First-principles data

Compound; Case; Method; Bond-breaking Ta···H distance [angstrom]; Ta–H Mayer BO (bond being broken); Length of the forming Ta–Si bond [angstrom]; Forming-bond Ta-Si Mayer BO; Length of the forming Si–H bond [angstrom]; Forming-bond Si-H Mayer BO
transition state of the gas-phase insertion TaH3Cp2 + SiHCl → TaH2(SiH2Cl)Cp2; singlet path; ωB97X-D3(BJ); 1.86; 0.45; 2.90; 0.61; 1.65; 0.48